DFT results

compound  symmetry  system  functional  remark  result
GaSb  F-43m  recoiling Ga atom, bonded to 4 Sb, 144-atom cell at 0 K, kicked along [0.27 -0.77 1], 48° from pointing at a bonded neighbour, on a line that passes 1.1 Å from the Ga atom 4.2 Å ahead  r2SCAN molecular dynamics  -  largest single-atom E_kin excluding the struck atom, following a recoil of 6.91 eV 1.2 eV; largest single-atom E_kin excluding the struck atom, following a recoil of 7.57 eV 0.7 eV; largest single-atom E_kin excluding the struck atom, following a recoil of 8.29 eV 0.8 eV
Sb₂Te₃  -  recoiling Te atom, tetradymite structure, bonded to 6 Sb, 140-atom cell at 0 K, at r2SCAN+rVV10's lattice, kicked about 3° off [0001], 48° from pointing at a bonded neighbour, on a line that passes 2.4 Å from the Sb atom 2.1 Å ahead  r2SCAN molecular dynamics  -  largest single-atom E_kin excluding the struck atom, following a recoil of 6.91 eV 0.5 eV; largest single-atom E_kin excluding the struck atom, following a recoil of 8.29 eV 0.6 eV; largest single-atom E_kin excluding the struck atom, following a recoil of 9.95 eV 0.7 eV; largest single-atom E_kin excluding the struck atom, following a recoil of 10.9 eV 0.8 eV; largest single-atom E_kin excluding the struck atom, following a recoil of 11.9 eV 0.7 eV
GaN  P6₃mc  recoiling Ga atom, wurtzite structure, bonded to 4 N, 192-atom cell at 0 K, kicked along [-0.7 1 -0.3 0.12], 50° from pointing at a bonded neighbour, on a line that passes 0.8 Å from the Ga atom 3.1 Å ahead  r2SCAN molecular dynamics  -  largest single-atom E_kin excluding the struck atom, following a recoil of 32.6 eV 7.3 eV; largest single-atom E_kin excluding the struck atom, following a recoil of 35.7 eV 8.1 eV
InGaZnO₄  -  recoiling O atom, layered, Ga/Zn-ordered structure, axes b < a < c, bonded to 3 In and 1 Zn, 182-atom cell at 0 K, kicked about 3° off [-100], 30° from pointing at a bonded neighbour, on a line that passes 1.1 Å from the In atom 1.9 Å ahead  r2SCAN molecular dynamics  may be off, as a trajectory didn't conserve energy well  largest single-atom E_kin excluding the struck atom, following a recoil of 15.7 eV 2.1 eV; largest single-atom E_kin excluding the struck atom, following a recoil of 17.2 eV 3.5 eV
Si₂N₂O  -  recoiling N atom, sinoite structure, axes c < b < a, bonded to 3 Si, 200-atom cell at 0 K, kicked about 3° off [100], 59° from pointing at a bonded neighbour, on a line that passes 1.1 Å from the O atom 2.5 Å ahead  r2SCAN molecular dynamics  -  largest single-atom E_kin excluding the struck atom, following a recoil of 11.9 eV 0.8 eV; largest single-atom E_kin excluding the struck atom, following a recoil of 14.3 eV 1.1 eV; largest single-atom E_kin excluding the struck atom, following a recoil of 17.2 eV 1.8 eV; largest single-atom E_kin excluding the struck atom, following a recoil of 18.8 eV 1.0 eV; largest single-atom E_kin excluding the struck atom, following a recoil of 20.6 eV 1.7 eV
AlAs  F-43m  recoiling As atom, bonded to 4 Al, 144-atom cell at 0 K, kicked along [-0.2 -1 -0.57], 29° from pointing at a bonded neighbour, on a line that passes 1.2 Å from the Al atom 2.1 Å ahead  r2SCAN molecular dynamics  -  largest single-atom E_kin excluding the struck atom, following a recoil of 20.6 eV 5.7 eV; largest single-atom E_kin excluding the struck atom, following a recoil of 24.8 eV 6.7 eV; largest single-atom E_kin excluding the struck atom, following a recoil of 27.1 eV 7.2 eV; largest single-atom E_kin excluding the struck atom, following a recoil of 29.7 eV 7.8 eV